Crystal, Space group, Theory, Volume [Å³/atom]
Sc2RuGeSi, C2/m, r²SCAN, 17.5